First-principles data

compound  space group  case  functional  remark  result
PbInClI2  Cmcm  -  SOGGA  -  calculated lowest direct band-gap energy E_dir 2.057 eV
ZrKTe2  R3m  (11-20) face, d_slab = 8.1 Å  MS0  -  D(E) averaged from about 0.2 eV below to about 0.2 eV above EF 0.574 states/eV per atom
Fe4PtNi  Pmmm  -  r²SCAN  doubtful: it relaxed to a cell whose proportions differ from the given one's by over 8%  D(E) averaged from about 0.2 eV below to about 0.2 eV above EF 0.592 states/eV per atom; spin polarization P close to the Fermi level -57.09 %; isotropic shear modulus μ (Hill approximation) 68.19 GPa; E_VRH 183.0 GPa; largest atomic spin magnetic moment 3.091 Bohr magnetons; isotropic Poisson ratio (VRH) 0.342
MoTaN  P4/nmm  Mn substituting for Ta (Mn_Ta), sublattice concentration 1/8  TASK  -  D(E) averaged from about 0.4 eV below to about 0.4 eV above EF 0.255 states/eV per atom; spin polarization P close to the Fermi level 9.19 %; M_tot per cell 4.455 Bohr magnetons; largest atomic spin magnetic moment 4.256 Bohr magnetons
Bi2ZnLa6  P-62m  Al substituting for Zn (Al_Zn), x_Al = 16.7%  r²SCAN  doubtful: the cells may differ in a second way, such as a distortion that only some of them made, so their differences needn't come from the stated change  D(E) averaged from about 0.4 eV below to about 0.4 eV above EF 1.088 states/eV per atom
SnAuPdSb  -  (11-20)-oriented slab, approximately 8 Å thick  HSE  -  calculated band-gap energy 0.00 eV
MgCsI3  P6_3/mmc  Br substituting for I (Br_I), sublattice concentration 1/18  r²SCAN  -  substitutional energy -0.61 eV
orthorhombic antiperovskite Sr3SiO  -  (001) face, d_slab = 7.0 Å  r²SCAN  -  ionization potential (IP) 2.01 eV